DFT results

[vdW-DF2] Ni3Al4 (C2/m), (001) surface, 9.0 Å film: work function Φ = 4.27 eV
[RPBE] orthorhombic AuGa (010) (Pnma), 3.7 Å film: work function Φ = 4.42 eV